Al(N(CH3)3) adsorbed on Mo(110) was studied in rev-vdW-DF2, where its shortest Al–Mo bond length between adsorbate and surface equals 2.54 Å, its intra-adsorbate Al–N bond length equals 2.04 Å and its intra-adsorbate C–N bond length equals 1.49 Å.